According to r2SCAN+rVV10, RbTmSnI6 in P312, No. 149 has a mean electron effective mass of 1.90 electron masses. According to r²SCAN, BaFe2S3 in Pm, No. 6 has a mean electron effective mass of 21.00 electron masses. At the r²SCAN level, LiIn2GaF6 in Fm-3m, No. 225 shows a mean electron effective mass of 0.48 electron masses. According to r²SCAN, ScZrTaO6 in P42nm, No. 102 has a mean electron effective mass of 1.80 electron masses. According to r²SCAN, RaCa2In6O12 in P-6, No. 174 has a mean electron effective mass of 0.26 electron masses. At the r2SCAN+rVV10 level, C10H12MnN2O6 in C2/c, No. 15 shows a mean electron effective mass of 3.80 electron masses. At the r²SCAN level, Sc2GeS4 in Pnma, No. 62 shows a mean electron effective mass of 0.84 electron masses. At the r²SCAN level, scheelite-type cesium pertechnetate shows a mean electron effective mass of 4.80 electron masses. According to r2SCAN+rVV10, CsRb(NH2)2 in Pm has a mean electron effective mass of 0.41 electron masses. According to r2SCAN+rVV10, Li4TlBr5 in P3m1, No. 156 has a mean electron effective mass of 1.10 electron masses. At the r²SCAN level, LiLa5Si4ON10 in P1, No. 1 shows a mean electron effective mass of 1.50 electron masses. According to r²SCAN, Ca3C3Cl2 in Cmcm, No. 63 has a mean electron effective mass of 0.71 electron masses.